Calculated properties

| formula | symmetry | system | functional | remark | surface energy [J m⁻²] |
|---|---|---|---|---|---|
| ordered InAs₀.₅Sb₀.₅ (110) surface | Pmc2₁ | slab thickness = 15.4 Å | HSE06 hybrid DFT | doubtful: it includes the strain energy of another functional's geometry | 0.38 |
| SrNi2Si | Pmmn | (100) surface, 7.9 Å film | DFT (PBEsol) | - | 1.44 |